Computed values

[PBEsol ΔSCF on r2SCAN+rVV10 geometries] (101) surface of α-cristobalite SiO2 with a single-silanol density of 4.9 nm⁻², Cl atom (in C4H9Cl2HfO; bonded to Hf; one of 2 alike) of the adsorbed product of the step O-HfCl3* + tBuOH → O-HfCl2(OtBu)* + HCl (earlier: HfCl4 binds at O-H and loses Cl as HCl), coverage 0.61 per nm² (remark: not checked against measurements; the product may have lower forms): Cl 2p3/2 BE shift (reference: Cl attached to Hf in HfCl4 vapor) = -1.74 eV